hydroxylated α-Al2O3(0001), with 15.3 bridging OH per nm², gain peak (mostly the C-H stretch of CH bonded to two C) in the infrared difference spectrum (after less before, reacting groups only, field normal to the surface, 20 cm-1 line width) of the step O-H* + SiPh(OMe)3 → O-SiPh(OMe)2* + MeOH, 1.4 nm² cell by r2SCAN+rVV10 (remark: not checked against measurements; the product may have lower forms) -> IR intensity increase ΔI per cell, as one line of the same peak height 3.5 km/mol
adsorbate-free Si(001)-(2x1), gain peak (mostly the antisymmetric Ge-H stretch of GeH3 bonded to Si) in the infrared difference spectrum (after less before, reacting groups only, field normal to the surface, 20 cm-1 line width) of the step GeH4(g) → GeH3* + H* (at the two atoms of one dimer (bare Si and bare Si)), 2.4 nm² surface cell by r2SCAN+rVV10 (remark: not checked against measurements; the product may have lower forms) -> IR intensity increase ΔI per cell, as one line of the same peak height 25 km/mol